{"formula": "orthorhombic KYLuF7", "sg": "No. 38", "xc": "r2SCAN+D3(BJ)", "effective mass of electrons [m₀]": 0.60}
{"formula": "trigonal KNaAsH", "sg": "No. 156", "xc": "AK13", "effective mass of electrons [m₀]": 0.70}
{"formula": "SrSnSeO6", "sg": "P312", "xc": "DFT-HSE06", "effective mass of electrons [m₀]": 0.45}
{"formula": "trigonal Mg4SnZnO6", "sg": "No. 164", "xc": "vdW-DF3-opt2", "effective mass of electrons [m₀]": 0.79}
{"formula": "tetragonal Mg2SiTe4", "sg": "No. 121", "xc": "HLE16", "effective mass of electrons [m₀]": 1.11}
{"formula": "tetragonal ordered Rb0.5Na0.5CaP", "sg": "No. 99", "xc": "r2SCAN+D4", "effective mass of electrons [m₀]": 0.64}
{"formula": "tetragonal Ca2AlBiO6", "sg": "No. 87", "xc": "r2SCAN+D3(BJ)", "effective mass of electrons [m₀]": 0.42}
{"formula": "Cd2Zn5Te7", "sg": "R3m", "xc": "DFT-r2SCAN", "effective mass of electrons [m₀]": 0.11}
{"formula": "rhombohedral LaAlPAs", "sg": "No. 160", "xc": "DFT-HSE06", "effective mass of electrons [m₀]": 0.89}
{"formula": "tetragonal manganese gallate", "sg": "No. 82", "xc": "EV93", "effective mass of electrons [m₀]": 0.32}
{"formula": "orthorhombic CsTlCaBrI3", "sg": "No. 44", "xc": "DFT-PBEsol", "effective mass of electrons [m₀]": 0.80}
{"formula": "KTlH2Br4", "sg": "I422", "xc": "vdW-DF2", "remark": "doubtful", "effective mass of electrons [m₀]": 0.48}
{"formula": "Al3B2P5", "sg": "R3m", "xc": "vdW-DF2", "effective mass of electrons [m₀]": 0.37}
{"formula": "monoclinic Zn2Ge2P3Bi", "sg": "No. 5", "xc": "r2SCAN+SOC", "effective mass of electrons [m₀]": 0.09}
{"formula": "orthorhombic ordered CaS0.2Se0.8", "sg": "No. 71", "xc": "DFT-PBEsol", "remark": "doubtful", "effective mass of electrons [m₀]": 0.38}
{"formula": "Al4NP2As", "sg": "P-4m2", "xc": "DFT-r2SCAN", "effective mass of electrons [m₀]": 0.24}
{"formula": "monoclinic YLuGa2Te6", "sg": "No. 8", "xc": "rVV10", "remark": "doubtful: the gap is so narrow that the bands may be inverted", "effective mass of electrons [m₀]": 0.36}
{"formula": "tetragonal ordered Rb1.5K0.5Po", "sg": "No. 115", "xc": "HLE17", "effective mass of electrons [m₀]": 0.34}
{"formula": "cubic Be4Te3O", "sg": "No. 215", "xc": "DFT-HSE06", "effective mass of electrons [m₀]": 0.40}
{"formula": "trigonal InGa4BP6", "sg": "No. 156", "xc": "r2SCAN+D3(BJ)", "effective mass of electrons [m₀]": 0.21}
{"formula": "tetragonal Na2HgS2", "sg": "No. 139", "xc": "N12", "effective mass of electrons [m₀]": 0.37}
{"formula": "trigonal Ag2SnF6", "sg": "No. 162", "xc": "DFT-r2SCAN", "effective mass of electrons [m₀]": 0.48}
{"formula": "rhombohedral Ca2PdSe", "sg": "No. 166", "xc": "DFT-r2SCAN", "effective mass of electrons [m₀]": 0.14}
{"formula": "monoclinic Zn3HfTi2N6", "sg": "No. 12", "xc": "DFT-PBEsol", "remark": "doubtful", "effective mass of electrons [m₀]": 0.76}
{"formula": "Ga5P4Sb", "sg": "I-4m2", "xc": "DFT-r2SCAN", "effective mass of electrons [m₀]": 0.20}
{"formula": "tetragonal KAlS2", "sg": "No. 115", "xc": "DFT-r2SCAN", "effective mass of electrons [m₀]": 0.35}
{"formula": "Ca2AlTaO6", "sg": "Fm-3m", "xc": "revTPSS", "effective mass of electrons [m₀]": 0.76}
{"formula": "Y2BiSbS6", "sg": "Pm", "xc": "AK13", "remark": "doubtful", "effective mass of electrons [m₀]": 0.90}
{"formula": "trigonal CsGeSbBr6", "sg": "No. 149", "xc": "r2SCAN+D3(BJ)", "effective mass of electrons [m₀]": 0.70}
{"formula": "KAlH2", "sg": "Cmcm", "xc": "LAK", "effective mass of electrons [m₀]": 0.31}
{"formula": "trigonal KTlS", "sg": "No. 156", "xc": "WC", "effective mass of electrons [m₀]": 0.29}
{"formula": "monoclinic ordered MgScMo0.5W0.5O4", "sg": "No. 12", "xc": "DFT-HSE06", "remark": "not the ground state; doubtful", "effective mass of electrons [m₀]": 0.46}